DFT results

HISS run on HfAlC2 (space group P4/mmm), (110) surface, 9.0 Å film (remark: doubtful) finished: density of states within about 0.2 eV of the Fermi level = 0.433 states/eV per atom
HISS run on Ga2Ag2Mg2Ba (space group R-3m), (11-20) surface, thickness t = 11.3 Å (remark: doubtful) finished: density of states within about 0.2 eV of the Fermi level = 0.445 states/eV per atom
LDA run on Al7Cu2Ca3 (space group C2/m), (100) surface, thickness t = 9.0 Å finished: density of states within about 0.2 eV of the Fermi level = 0.478 states/eV per atom
TASK run on CuHfGeSi (space group P4/nmm), (101) surface, thickness t = 10.3 Å finished: density of states within about 0.2 eV of the Fermi level = 0.335 states/eV per atom
optB86b-vdW run on Cu2PSe4 (space group I-42m), (101) surface, thickness t = 14.5 Å finished: density of states within about 0.2 eV of the Fermi level = 0.851 states/eV per atom
HSE06 run on Hf6N5 (space group C2/m), (110) surface, thickness t = 9.1 Å finished: density of states within about 0.2 eV of the Fermi level = 0.322 states/eV per atom
rev-vdW-DF2 run on Ni5AsTe2 (space group I4/mmm) finished: density of states within about 0.2 eV of the Fermi level = 0.720 states/eV per atom
r²SCAN+SOC run on BiCa2As (space group P4/mmm), (110) surface, thickness t = 5.0 Å (remark: doubtful) finished: density of states within about 0.2 eV of the Fermi level = 0.309 states/eV per atom
HSE12s run on Rb3O4F (space group I4/mmm), (100) surface, thickness t = 10.1 Å finished: density of states within about 0.2 eV of the Fermi level = 0.709 states/eV per atom
vdW-DF2 run on CoMn8 (space group I4/mmm) (remark: not the ground state; doubtful: the cells may be in different spin or electronic states, so their differences needn't come from the stated change) finished: density of states within about 0.2 eV of the Fermi level = 1.579 states/eV per atom
SOGGA run on ZrPd3 (space group I4/mmm), (100) surface, 5.9 Å film finished: density of states within about 0.2 eV of the Fermi level = 0.733 states/eV per atom
PBEsol run on Ni2SnSe3 (space group P-3m1), (0001) surface, thickness t = 5.1 Å finished: density of states within about 0.2 eV of the Fermi level = 0.595 states/eV per atom